Computed values

Within rev-vdW-DF2, the band of the O-H stretch of hydrogen-bonded OH bonded to Hf and Si (one mode per cell) at the reacting site before the step O-HfBr3* + H2S → O-HfBr2(SH)* + HBr (earlier: HfBr4 binds at O-H and loses Br as HBr) on Q³ α-cristobalite SiO$_2$(101) surface (4.9 SiOH nm⁻²) (1.6 nm² supercell) (remark: such values missed their lab check in r2SCAN+rVV10) is found to have a harmonic normal-mode frequency of 3368 1/cm. Within rev-vdW-DF2, Co(acac)3 adsorbed on Co/Si-terminated CoSi(100) precovered with 3.8 I per nm² (1.56 nm² cell, acac: acetylacetonate) (remark: the search may have missed a lower arrangement of the layer) is found to have a d(C_ads–Co_surf), shortest of 2.04 angstrom, a d(O_ads–Si_surf), shortest of 1.79 angstrom, a d(O_ads–Co_surf), shortest of 2.05 angstrom, a longest C-C bond length in the adsorbate of 1.51 angstrom, a longest Co–O bond in the adsorbed species of 1.97 angstrom and a longest C–O bond in the adsorbed species of 1.45 angstrom.